Computed values

r2SCAN meta-GGA predicts that the germanium-fluorine pair (Ge_{La}–F_{O}) in hexagonal lanthana (space group P-3m1) (q = +2, O site (6 × La, 2.73 Å)) has an average net Bader charge of 2 lanthanum atoms at a distance of 4.2 Å from the defect centre of 2.11 e, an average net Bader charge of 2 oxygen atoms at a distance of 4.3 Å from the defect centre of -1.37 e and an average net Bader charge of 2 lanthanum atoms at a distance of 5.0 Å from the defect centre of 2.12 e.